Task: estimate the r2SCAN+rVV10 result for a (101)-oriented surface of Sc5Si3 [I4/mcm, #140] (film 11.9 angstroms in thickness).
Answer: work function 3.48 eV